compound & symmetry & theory & PDOS(E$_F$) of gadolinium 5d orbitals per eV per atom of Gd & PDOS(E$_F$) of gadolinium 4f orbitals per eV per atom of Gd & PDOS(E$_F$) of rhodium 4d orbitals per eV per atom of Rh \\
\hline
intermetallic Gd$_7$Rh$_3$ & P6$_3$mc & r2SCAN meta-GGA & 0.79 & 0.017 & 0.27 \\